Within Boltzmann equation in r2SCAN+rVV10, CdBe2Se3 (Cmc21) (temperature: 300) is found to have an average lattice thermal conductivity at 300 K from the Boltzmann transport equation with r2SCAN of 11.05 W/(m·K), a 300 K lattice thermal conductivity (LTC) in the lowest-κ direction from r2SCAN Boltzmann transport calculations of 9.88 W/(m·K), an anisotropy factor κ_lat(max)/κ_lat(min) at T = 300 K from the BTE with the r2SCAN meta-GGA of 1.25, a mean relative phonon linewidth at 300 K (BTE, r2SCAN) of 0.70 % and an off-diagonal share of the lattice thermal conductivity at 300 K from r2SCAN Boltzmann transport of 1.31 %.
Within the RPA on the rivals' mixture (on r2SCAN's orbitals), BaZn2O3 (Immm) is found to have a RPA energy with respect to decomposition products of 16 meV/atom.
Within MPB, on r2SCAN with the gap of HSE06, ilmenite-type lithium niobate is found to have a minimum wavelength for anomalous GVD in a waveguide of 584 nm.
Mg2SnGeN4 (Pmn21) was studied in r2SCAN, where its modulus of elasticity in shear equals 78 GPa and its Young's modulus (Y) equals 198 GPa.